OH-terminated α-cristobalite SiO2(101), 4.9 single SiOH/nm², reaction O-Cu(dmap)* + HCOOH → O-Cu(O2CH)* + Hdmap (co-reactant's ligand exchange; following O-H* + Cu(dmap)2 → O-Cu(dmap)* + Hdmap; the grafted Cu is bonded to one O and one OH of the surface; dmap = 1-dimethylamino-2-propoxo), 1.63 nm² cell
functional: r2SCAN+rVV10
remark: the reference surface relaxed to a lower form
d(H–O) at the TS (bond formed): 1.45 Å
d(Cu–O) at the TS (bond formed): 2.79 Å
TS bond length of the O–H bond that is cleaved: 1.06 Å
TS bond length of the Cu–O bond that is cleaved: 1.90 Å
TS bond length of the Cu–N bond that is cleaved: 2.05 Å
lower limit of the transition-state imaginary frequency: 37 cm^-1